First-principles data

Task: estimate the AMSET without the carriers' screening of phonons (r2SCAN's bands fitted to HSE06's, with spin-orbit coupling) result for BaSn3S4 (space group P21/c, #14) (temperature: 900, bands: hse06, carriers: holes, doping: 19).
Answer: Seebeck coefficient calculated with AMSET at 900 K and a hole concentration of 10¹⁹ cm⁻³ 441 μV/K, AMSET-calculated p-type power factor maximized over carrier concentration at 900 K 3.4 μW/(cm K²), AMSET best-axis power factor S²σ at optimal hole doping at 900 K 7.0 μW/(cm K²), AMSET peak σS² along the most favorable axis divided by σS² along the least favorable axis at equal p-type doping and 900 K 4.8 and ZT_max (p-type, T = 900 K, κph assumed) 0.27

Task: estimate the r2SCAN+rVV10 result for VMo2O6 (space group P42/mnm, #136).
Answer: modulus of rigidity 123 GPa and elastic modulus 320 GPa

Q: What does r2SCAN meta-GGA give for Dy2FeCo3 (space group R-3m)?
A: The modulus of rigidity is 36 GPa and the elastic modulus is 98 GPa.

Task: estimate the Boltzmann equation in r2SCAN result for Ag2GaAlTe4 (space group I-4, #82).
Answer: fraction of the phonon thermal conductivity carried by interband tunneling at 300 K (r2SCAN BTE) 4.63 %, lattice thermal conductivity anisotropy ratio κ_max/κ_min at 300 K (BTE, r2SCAN) 1.04, 300 K lattice thermal conductivity (LTC) in the lowest-κ direction from r2SCAN Boltzmann transport calculations 1.62 W/(m·K), ⟨Γ/ω⟩ (phonon BTE, r2SCAN, 300 K) 2.76 %, directionally averaged lattice thermal conductivity κL at 300 K from the r2SCAN phonon BTE 1.67 W/(m·K) and mean phonon thermal conductivity κph at 300 K and 20 nm grain size calculated with the r2SCAN functional 0.598 W/(m·K)

Task: estimate the r2SCAN+rVV10 result for AgGaSnSe4 (space group I-4, #82).
Answer: net magnetic moment μ 0.00 μ_B/atom

Task: estimate the the Boltzmann equation for a metal (r2SCAN, scaled by Ziman's formula, with PBEsol's spin-orbit correction) result for PaNi3 (space group P63/mmc).
Answer: Ziman resistivity ρe-ph at T = 77 K (r²SCAN plus SOC correction, if any) 3.85 micro-ohm cm

Task: estimate the r2SCAN meta-GGA result for a (11-20) slab of Sr2Au3In4 (space group P-62m, #189).
Answer: surface energy γ 0.82 J/m^2

Q: What does PBEsol with the coupling to phonons give for Sc4Pd3Cu (space group P4/mmm)?
A: The Sommerfeld constant γ is 15.17 mJ/(mol K²).

Q: What does phonons at Γ and the response to a field (r2SCAN+U) give for Sc2TiO5 (space group Cmcm) (temperature: 900, bands: hse06, carriers: holes, doping: 19)?
A: The static relative permittivity supplied to AMSET is 20.1 and the effective POP energy is 84 meV.

Q: What does r2SCAN meta-GGA give for a (001) slab of LiCu2TaSe4 (space group P-42m, #111) (remark: may be polar)?
A: The surface energy γ is 0.51 J/m^2.

Task: estimate the r2SCAN, at 300 K with vibrations result for TiTa3B8 (space group P6/mmm, #191).
Answer: vibrationally corrected r²SCAN volume at 300 K 9.06 Å³/atom

Q: What does r2SCAN meta-GGA give for Sr2Pt4As3 (space group I-4m2, #119)?
A: The modulus of rigidity is 24 GPa and the elastic modulus is 67 GPa.

Q: What does r2SCAN+DMFT at 600 K with no U on the anions, paramagnetic give for YReO4 (space group Cmcm, #63) (double counting: following, bands: r2scan, kelvin: 600, wavelength: 633)?
A: The DMFT energy of the lowest plasmon for the most conductive or the average polarisation is 2.29 eV.

Task: estimate the HSE06 hybrid DFT result for indium digermanate (space group Fd-3m, #227).
Answer: static εr 21.4

Q: What does HSE06 hybrid DFT give for ZnBe2Te3 (space group Imm2)?
A: The theoretical minimum direct band gap is 2.91 eV.

Task: estimate the Boltzmann equation in r2SCAN+rVV10 result for CdZnPb2As4 (space group I-4, #82).
Answer: fraction of the phonon thermal conductivity carried by interband tunneling at 300 K (r2SCAN BTE) 0.77 % and ⟨Γ/ω⟩ (phonon BTE, r2SCAN, 300 K) 1.00 %

Q: What does r2SCAN meta-GGA give for AgScSe2 (space group P3m1, #156)?
A: The formation energy per atom is -1.26 eV/atom.

Task: estimate the r2SCAN+U result for a (0001) slab of FeAlTeO6 (space group P-31c, #163).
Answer: surface energy γ 1.15 J/m^2

Q: What does r2SCAN, on the structure from r2SCANh, of the electrons alone, at long wavelengths give for Ca3GaAs3 (space group Pnma, #62)?
A: The r2SCAN refractive index is 3.070 and the optical birefringence from the r2SCAN functional is 0.191.

Q: What does DD-r2SCANH with spin-orbit coupling give for Rb2Zn2O3 (space group P21/c, #14)?
A: The theoretical E_gap is 4.28 eV.

Q: What does r2SCAN+rVV10 give for AgGeSiP3 (space group Cm, #8)?
A: The bulk elastic modulus is 89 GPa.

Q: What does G0W0 from r2SCAN, with spin-orbit coupling where it matters, averaged at 300 K, over all directions give for Sr2Ti3O8 (space group C2/m) (start: r²SCAN, carriers: electrons)?
A: The average electron effective mass me* from G0W0 is 0.80 m₀.

Task: estimate the rev-vdW-DF2 result for Pd2Te3 (space group R-3m, #166).
Answer: formation energy per atom -0.32 eV/atom

Task: estimate the HSE06 hybrid DFT result for NdSiBO5 (space group P31, #144).
Answer: density ρ 4.91 g cm⁻³ and ΔE vs. competing phases -19 meV/atom